First-principles data

With r2SCAN on HSE06 geometries, we obtain for Cr at the Sn position in tetragonal rutile O2Sn (charge +1, spin 1/2, about D2h symmetry, nucleus: Sn with 6 O at 2.05 to 2.14 Å, 3.72 Å from the atom with the most spin, mean of 4 alike) (remark: the ground state is unsure; the isotropic part lacks core polarization) an a_iso(¹¹⁹Sn) of -77.1 MHz and an anisotropic part (A∥ − a)/2 of the ¹¹⁹Sn hyperfine interaction of -3.30 MHz.

With HSE06 hybrid DFT, we obtain for Pt on Si's site next to Sn on Si's site in diamond cubic Si in Fd-3m (charge -1, spin 1/2, about C1 symmetry, nucleus: Sn with 3 Si at 2.55 to 2.56 Å and 1 Pt at 2.56 Å, part of the defect, 2.56 Å from the atom with the most spin) (remark: sensitive to the k-mesh; the isotropic part lacks core polarization) an a_iso(¹¹⁹Sn) of 102 MHz and an anisotropic part (A∥ − a)/2 of the ¹¹⁹Sn hyperfine interaction of -2.06 MHz.